Calculated properties

Ga4TeSe3 (P3m1), +0.5% uniaxial strain along [0001] | PBE+D3(BJ) | electron effective mass m* 0.09 m₀
ordered Ga0.8In0.2N (Immm, #71) | LDA (remark: doubtful: it includes the strain energy of another functional's geometry) | formation enthalpy -0.24 eV atom⁻¹
Mn (Im-3m, #229) | PBE (remark: not the ground state) | elastic modulus C12 233.3 GPa | elastic modulus C44 137.9 GPa | max. atomic spin moment m_s 0.865 μ_B [observed: Mn (α): ordered moment 1.9 μB (for Mn, site I)]
CsSr2AsI2 (P-6m2) | PBEsol | elastic modulus C13 12.48 GPa | elastic modulus C33 47.90 GPa | elastic modulus C44 14.54 GPa | ν_H 0.264 | polycrystalline longitudinal sound velocity 3.000 km/s | speed of sound (shear waves, polycrystal) 1.698 km/s